crystal, symmetry, case, method, volume [Å³ per atom]
monoclinic Na2Pt2P2S7O, Cm, -, DFT (PBEsol), 22.4
monoclinic Rh2Co3Ni, C2/m, under uniaxial strain of +2% in the [001] direction, r2SCAN meta-GGA, 12.1
monoclinic Bi7SbSe12, Pm, -, HSE06+D3(BJ), 26.4
Cu2HgSnS4, I-42m, -0.75% biaxial strain in the (001) plane, DFT (PBEsol), 20.7